DFT (r2SCAN) predicts that LiMg<sub>4</sub>PdAu<sub>2</sub> (R-3m, rhombohedral) has a mean Bader basin volume V<sub>Bader</sub> of Li of 3.8 Å3, a mean Bader basin volume V<sub>Bader</sub> of Mg of 6.2 Å3, a mean Bader basin volume V<sub>Bader</sub> of Pd of 27.1 Å3 and a mean Bader basin volume V<sub>Bader</sub> of Au of 40.0 Å3. DFT (r2SCAN) gives VCrPd (P4/nmm, tetragonal) a mean Bader basin volume V<sub>Bader</sub> of V of 10.9 Å3, a mean Bader basin volume V<sub>Bader</sub> of Cr of 13.5 Å3 and a mean Bader basin volume V<sub>Bader</sub> of Pd of 17.3 Å3. DFT (r2SCAN) gives Au4GeBi2 (P21/m) a mean Bader basin volume V<sub>Bader</sub> of Au of 23.4 Å3, a mean Bader basin volume V<sub>Bader</sub> of Ge of 16.9 Å3 and a mean Bader basin volume V<sub>Bader</sub> of Bi of 25.2 Å3. DFT (r2SCAN) predicts that Ti<sub>2</sub>InB<sub>2</sub> (Cmmm, orthorhombic) has a mean Bader basin volume V<sub>Bader</sub> of Ti of 9.9 Å3, a mean Bader basin volume V<sub>Bader</sub> of In of 22.6 Å3 and a mean Bader basin volume V<sub>Bader</sub> of B of 10.3 Å3.